- Ti5VIr6 (Immm): DFT-r2SCAN principal component of the electric field gradient at the vanadium site -2.04 ×10²¹ V/m², EFG asymmetry parameter η at the V site 0.20, absolute value of the nuclear quadrupole coupling constant of vanadium 2.57 MHz, highest pure quadrupole resonance frequency of vanadium 0.548 MHz
- monoclinic Pb2Ge(SeO3)4 (P2_1/c): DFT-HSE06 calculated min. direct gap 4.85 eV, calculated band gap with SOC 4.42 eV, calculated direct gap E_g,dir with spin-orbit coupling included 4.57 eV [experiment: Pb2Ge(SeO3)4 (monoclinic): band gap 4.1 eV]